Simulation summary

When a periodically ordered alloy containing 1 Si_N per 8 N lattice sites in AlN in P6_3mc, No. 186 (WZ structure, P3m1 Al8N7Si cell, charge state q = 0, (10-10)[-12-10] shear loading, other σ_ij = 0) is calculated with r2SCAN, the separation of the aluminum–nitrogen neighbours most extended by the load when sheared to 0% strain is 1.953 angstrom, the separation of the aluminum–nitrogen neighbours most extended by the load when sheared to 1.4% strain is 1.960 angstrom, the separation of the aluminum–nitrogen neighbours most extended by the load when sheared to 3.5% strain is 1.970 angstrom, the separation of the aluminum–nitrogen neighbours most extended by the load when sheared to 7% strain is 1.986 angstrom, the separation of the aluminum–nitrogen neighbours most extended by the load when sheared to 10.5% strain is 2.001 angstrom and the separation of the aluminum–nitrogen neighbours most extended by the load when sheared to 14% strain is 2.016 angstrom.